First-principles data

We ran hybrid DFT (HSE06) on rhombohedral Br$_8$MgNa$_3$Rb$_3$ in R$\bar{3}$m and found that its calculated band gap E$_g$ is 5.26 eV.